| Compound | Symmetry | Case | Functional | Remark | Ionisation energy [eV] |
|---|---|---|---|---|---|
| HfSiC2(010) slab | Pmc21 | 12.4 Å thin film | DFT-LDA | - | 4.0 |
| AgTlI2 (silver thallium iodide) | I4/mcm | (101) slab, 11.1 Å thin film | DFT (r2SCAN) | - | 6.0 |
| Sr2HfS4 (strontium hafnium sulfide) | Pbam | (100) slab, 10.9 Å thin film | DFT (r2SCAN) | - | 5.3 |
| NaSO4(001) slab | P-1 | 17.3 Å thin film | DFT-LDA | - | 7.2 |
| GaSF | P3m1 | atomically thin sheet, 1L nanosheet | rVV10 | doubtful | 7.1 |
| Ga4BAs4Sb(11-20) slab | R3m | 7.9 Å thin film | DFT (PBEsol) | - | 4.9 |
| MgTl2SiSe4(100) slab | I-42m | 7.9 Å thin film | LAK | - | 6.1 |
| Ag2HgSiS3Te(010) slab | Cm | 7.9 Å thin film | DFT (r2SCAN) | - | 6.0 |